DFT results

Mg₁₄ZrNi (P6̄m2, No. 187), neutral vacant Mg site (Va_{Mg}) (next to 10 Mg and 2 Zr), 32-atom cell, μi = μi(pure element) by hybrid DFT (HSE06) (remark: doubtful: it includes the strain energy of another functional's geometry) -> energy of formation 1.28 eV